{"formula": "monoclinic hafnium(IV) oxide", "sg": "P2₁/c", "case": "tin-on-hafnium substitution, spin magnetic moments of 0 and 1 μB in charge states 0 and -1, respectively", "xc": "HISS", "remark": "one charge is never the lowest (negative U); from an extrapolated curve; such barriers missed their lab check, and real ones can be far lower", "electron capture barrier Eb (classical, CCD, initial charge state q = 0) [eV]": 0.02, "Marcus-theory energy barrier to electron capture, initial charge 0 [eV]": 0.03}